DFT results

orthorhombic Pd$_{3}$Te$_{2}$ [Cmcm, No. 63], reactions: hydrogen, pH: 0 | RPBE | HER limiting potential (RPBE): -0.24 V | hydrogen adsorption free energy (RPBE): 0.24 eV